First-principles data

Formula	Space group	Case	Method	Result
WSi	No. 198	+3% uniaxial strain along [111]	hybrid DFT (HSE06)	DOS within ~0.2 eV of E<sub>F</sub> 0.395 states/eV per atom
PbCdSe<sub>2</sub>	No. 122	-	DFT (PBEsol)	volume per atom 33.2 Å3/atom
MgZn<sub>3</sub>Se<sub>4</sub>	No. 8	-	SCAN0	theoretical bandgap energy 3.49 eV
Cu<sub>2</sub>CoAlO<sub>4</sub>	No. 164	-	LAK	theoretical bandgap energy 1.52 eV
W<sub>2</sub>VSnSe<sub>8</sub>	No. 156	on the lattice of W2VSnS8	rev-vdW-DF2	mean NN distance 2.546 angstrom; average nearest-neighbor distance at the 3-coordinate Se site 2.547 angstrom
L12 VPd<sub>3</sub>	-	-	DFT (r2SCAN)	maximum local spin moment 1.689 μB
Ce2SeH4	R-3m	-	DFT (PBEsol)	DOS within ~0.2 eV of E<sub>F</sub> 1.855 states/eV per atom; near-E<sub>F</sub> spin polarization 90.77 %; maximum local spin moment 0.874 μB
LaCsSe<sub>2</sub>	No. 166	-	HISS	volume per atom 36.1 Å3/atom